When Na2Li2IrO4 [C2/m] is calculated with PBEsol+SOC, the net magnetization is 0.06 μB/atom.

We ran optB86b-vdW on MnPd [P4/mmm] ([001] axis strained uniaxially by +1.5%) and found that its net magnetization is 0.00 μB/atom.

We ran TM on MnPtPdNi5 [P4/mmm] and found that its net magnetization is 0.90 μB/atom.

When Pd5Mn2Sb [I4/mmm] is calculated with PBEsol+SOC (remark: not the ground state), the net magnetization is 1.06 μB/atom.

When TiTa2Fe3 [P4/mmm] is calculated with PBEsol+SOC, the net magnetization is 0.29 μB/atom.

When MoO2 [C2/m] is calculated with r²SCAN, the net magnetization is 0.67 μB/atom.

When MnNiSe2O8 [P-3m1] is calculated with GGA-PBEsol (remark: not the ground state), the net magnetization is 0.58 μB/atom.

We ran r2SCAN+rVV10 on Sn2MnTe4 [R-3m] and found that its net magnetization is 0.55 μB/atom.

When SrMnSb2 [P4/nmm] (ε_biax = +1.5% in the (001) plane) is calculated with LDA, the net magnetization is 0.00 μB/atom.

We ran r²SCAN on FeNi5 [P4/mmm] and found that its net magnetization is 1.07 μB/atom.

We ran AM05 on LaNiNb2O7F [P4/mmm] and found that its net magnetization is 0.17 μB/atom.

We ran LDA on VW3S2Se6 [P-6m2] and found that its net magnetization is 0.05 μB/atom.

When Re3S3SeTe2 [Cm] is calculated with r2SCAN+D3(BJ), the net magnetization is 0.11 μB/atom.

We ran r²SCAN on Cu3Au-type Ni3In (sheared by +1.5% between the [001] and [110] axes) and found that its net magnetization is 0.23 μB/atom.

We ran r²SCAN on Ir5Co [Amm2] (two-up, two-down spin sequence) and found that its net magnetization is 0.00 μB/atom.

We ran GGA-PBEsol on InMnVF6 [P312] ([11-20] axis strained uniaxially by -2.4%) and found that its net magnetization is 0.78 μB/atom.